First-principles data

gas-phase reaction CoCp(CO) + Si(OH)(NH2)3 → CoH(OSi(NH2)3)Cp(CO), second reactant: a molecular model of a silanol on nitride; surface modeled: silicon nitride by transition-state theory with Eckart tunneling on r²SCAN-D4//ωB97X-D3(BJ) (remark: not checked against measurements; needs a change of spin, so may be far slower) -> log10 of the rate constant in cm³ molecule⁻¹ s⁻¹ (100 °C, singlet path, high-pressure limit) -22.4, log10 of the rate constant in cm³ molecule⁻¹ s⁻¹ (200 °C, singlet path, high-pressure limit) -21.3, log10 of the rate constant in cm³ molecule⁻¹ s⁻¹ (300 °C, singlet path, high-pressure limit) -20.5, log10 of the rate constant in cm³ molecule⁻¹ s⁻¹ (400 °C, singlet path, high-pressure limit) -19.9
IrCl(CO)3 + SiH4 → Ir(SiH3)(CO)3 + HCl (silylation, gas phase) by transition-state theory with Eckart tunneling on PBE0-D3(BJ)//ωB97X-D3(BJ) (remark: not checked against measurements) -> log10 of the rate constant in cm³ molecule⁻¹ s⁻¹ (100 °C, high-pressure limit) -20.6, log10 of the rate constant in cm³ molecule⁻¹ s⁻¹ (200 °C, high-pressure limit) -19.0, log10 of the rate constant in cm³ molecule⁻¹ s⁻¹ (300 °C, high-pressure limit) -18.0, log10 of the rate constant in cm³ molecule⁻¹ s⁻¹ (400 °C, high-pressure limit) -17.2
gas-phase ligand-exchange reaction Si(CH3)4 + Si2H6 → SiH(CH3)3 + CH3SiH2SiH3 by transition-state theory with Eckart tunneling on PBE0-D3(BJ)//ωB97X-D3(BJ) (remark: not checked against measurements) -> log10 of the rate constant in cm³ molecule⁻¹ s⁻¹ (100 °C, high-pressure limit) -53.4, log10 of the rate constant in cm³ molecule⁻¹ s⁻¹ (200 °C, high-pressure limit) -45.1, log10 of the rate constant in cm³ molecule⁻¹ s⁻¹ (300 °C, high-pressure limit) -39.7, log10 of the rate constant in cm³ molecule⁻¹ s⁻¹ (400 °C, high-pressure limit) -35.9
gas-phase reaction Si(CH3)3(NHSi(CH3)3) + Si(O)(OSiH3)3 → Si(CH2)(CH3)2(NHSi(CH3)3) + Si(OH)(OSiH3)3, second reactant: a molecular model of a non-bridging oxygen, which is an Si-O radical; surface modeled: silica by transition-state theory with Eckart tunneling on PBE0-D3(BJ)//ωB97X-D3(BJ) (remark: not checked against measurements; overstated, as the saddle lies below the reactants) -> log10 of the rate constant in cm³ molecule⁻¹ s⁻¹ (100 °C, high-pressure limit) -12.9, log10 of the rate constant in cm³ molecule⁻¹ s⁻¹ (200 °C, high-pressure limit) -13.9, log10 of the rate constant in cm³ molecule⁻¹ s⁻¹ (300 °C, high-pressure limit) -14.6, log10 of the rate constant in cm³ molecule⁻¹ s⁻¹ (400 °C, high-pressure limit) -15.0
the gas-phase abstraction MoBr4 + SiH3 → MoBr3 + SiH3Br by transition-state theory with Eckart tunneling on PBE0-D3(BJ)//ωB97X-D3(BJ) (remark: not checked against measurements; in ωB97M-V at 300 °C it's limited by collisions, so only an upper bound; overstated, as the saddle lies below the reactants) -> log10 of the rate constant in cm³ molecule⁻¹ s⁻¹ (100 °C, high-pressure limit) -9.4, log10 of the rate constant in cm³ molecule⁻¹ s⁻¹ (200 °C, high-pressure limit) -9.4, log10 of the rate constant in cm³ molecule⁻¹ s⁻¹ (300 °C, high-pressure limit) -9.5, log10 of the rate constant in cm³ molecule⁻¹ s⁻¹ (400 °C, high-pressure limit) -9.8
NbBr5 + HCOOH → Nb(HCOO)Br4 + HBr (gas-phase protonolysis) by transition-state theory with Eckart tunneling on r²SCAN-D4//ωB97X-D3(BJ) (remark: the same calculation in ωB97M-V missed its lab check on rates) -> log10 of the rate constant in cm³ molecule⁻¹ s⁻¹ (100 °C, high-pressure limit) -15.4, log10 of the rate constant in cm³ molecule⁻¹ s⁻¹ (200 °C, high-pressure limit) -15.1, log10 of the rate constant in cm³ molecule⁻¹ s⁻¹ (300 °C, high-pressure limit) -14.9, log10 of the rate constant in cm³ molecule⁻¹ s⁻¹ (400 °C, high-pressure limit) -14.7
gas-phase addition Nb((CH3)3CN)(N(CH3)2)3 + H2 → NbH((CH3)3CNH)(N(CH3)2)3 by transition-state theory with Eckart tunneling on PW6B95-D3(BJ)//ωB97X-D3(BJ) (remark: not checked against measurements; may be far slower at low pressure) -> log10 of the rate constant in cm³ molecule⁻¹ s⁻¹ (100 °C, high-pressure limit) -29.9, log10 of the rate constant in cm³ molecule⁻¹ s⁻¹ (200 °C, high-pressure limit) -26.2, log10 of the rate constant in cm³ molecule⁻¹ s⁻¹ (300 °C, high-pressure limit) -23.7, log10 of the rate constant in cm³ molecule⁻¹ s⁻¹ (400 °C, high-pressure limit) -21.9
formation of Ru(SiH3)2Cl2(CO)2 from RuCl2(CO)2 and Si2H6 by gas-phase oxidative addition by transition-state theory with Eckart tunneling on ωB97M-V//ωB97X-D3(BJ) (remark: this method missed its lab check on rates; needs a change of spin, so may be far slower; may be far slower at low pressure; a path in another spin may be far faster) -> log10 of the rate constant in cm³ molecule⁻¹ s⁻¹ (100 °C, triplet path, high-pressure limit) -21.3, log10 of the rate constant in cm³ molecule⁻¹ s⁻¹ (200 °C, triplet path, high-pressure limit) -19.7, log10 of the rate constant in cm³ molecule⁻¹ s⁻¹ (300 °C, triplet path, high-pressure limit) -18.7, log10 of the rate constant in cm³ molecule⁻¹ s⁻¹ (400 °C, triplet path, high-pressure limit) -18.0